According to harmonic transition-state theory on RPBE//rev-vdW-DF2, the reaction chd* → cyclo[CH2CHCHCHCHCH]* + H* on Rh(111) precovered with 11.9 H per nm² (1.01 nm² cell, chd: 1,3-cyclohexadiene) (remark: any barrier to entering the layer is left out; may be too fast, as any rise to the separated fragments isn't counted) has a log10 of the reaction probability per collision from the gas (300 °C, if the layer doesn't block it) of -9.1.

At the r2SCAN+rVV10 level, a shorted capacitor of tetragonal (P42/nmc) Hf0.5Zr0.5O2 (100) between O-ended IrO2(100) electrodes (8 cation planes thick, ordered alloy, clamped to the polar phase's lattice, pseudocubic indices, fourfold axis in the plane along the polar phase's long axis, rutile IrO2 strained to fit the film, abrupt single-domain model, at the wider of its two interfaces) (remark: not checked against measurements; an electrode reconstructed; the film reconstructed here) shows a distance from the film's outermost cations to the electrode's first plane of 1.67 Å, a buckling of the electrode's first plane of 0.36 Å, a Bader charge of the nearer half of the electrode of -1.27 e/nm², a mean Bader charge of the film's outermost O of -1.13 e and a greatest height of the film's O beyond its outermost cations of 1.15 Å.

At the r2SCAN on HSE06 geometries level, C on O's site next to Ga on Al's site in alpha-Al2O3 (R-3c) (charge +3, spin 1/2, about C1 symmetry, nucleus: O with 4 Al at 1.85 to 2.01 Å, 2.49 Å from the atom with the most spin) shows a quadrupole coupling eQVzz/h of ¹⁷O of 2.75 MHz and a net spin on the atom (in its Voronoi cell) of 0.045 electrons.

According to G0W0@ωB97X-D3(BJ)//ωB97X-D3(BJ), gaseous MoO2(NEtMe) (name: (ethylmethylamido)dioxomolybdenum) (remark: not checked against measurements) has a binding energy of occupied level 13 (counted from the highest, with levels of like energy grouped) of 14.4 eV, a binding energy of occupied level 14 (counted from the highest, with levels of like energy grouped) of 15.3 eV, a binding energy of occupied level 15 (counted from the highest, with levels of like energy grouped) of 16.2 eV, a binding energy of occupied level 16 (counted from the highest, with levels of like energy grouped) of 16.6 eV, a binding energy of occupied level 17 (counted from the highest, with levels of like energy grouped) of 16.8 eV and a binding energy of occupied level 18 (counted from the highest, with levels of like energy grouped) of 20.3 eV.

At the r2SCAN+rVV10//rev-vdW-DF2 level, (CH3)2NNH2 adsorbed on Ir(111) precovered with 2.9 PF3 per nm² (1.03 nm² cell) (remark: the same calculation in rev-vdW-DF2 missed its lab check on clean surfaces) shows an adsorption energy (negative if bound) of -2.26 eV and a change in adsorption energy from the clean surface (positive if weaker) of -0.07 eV.

At the r2SCAN+rVV10 level, a B atom (bonded to 3 F, and to N of the surface) of intact adsorbed BF3 on NH₂/H-terminated Si(100)-(2×1) (one of each per dimer, all NH₂ on the same side of the dimer row) (coverage 0.85 per nm²) shows a shortest bond length B-F of 1.37 Å, a longest bond length B-F of 1.39 Å, a bond length B-N (to the surface) of 1.61 Å and a height above the adsorbate-free surface's top heavy atom of 0.2 Å.

According to r2SCAN-D4//ωB97X-D3(BJ), the gas-phase dissociative ionization e⁻ + Ti(NMe2)(OH) → Ti(OH) + NMe2⁺ (rearranged) + 2 e⁻ (remark: not checked against measurements; a ground state's spin is unsure) has a thermochemical threshold energy at 0 K of 9.53 eV.

According to r2SCAN with half a core hole, an O atom (neighbours Zn at 1.95 Å (which has 4 O), Ga at 1.97 Å (5 O), In at 2.07 Å (5 O)) in amorphous In-Ga-Zn oxide (In:Ga:Zn = 4:2:3) (defect-free, quenched sample 6, 1 eV broadening, energy scale calibrated to ZnO's measured peak) (remark: not checked against measurements; a learned potential made the glass) has a peak cross-section of the O K-edge absorption (1st of 3 peaks) of 0.96 Mb, a peak cross-section of the O K-edge absorption (2nd of 3 peaks) of 1.06 Mb and a peak cross-section of the O K-edge absorption (3rd of 3 peaks) of 0.42 Mb.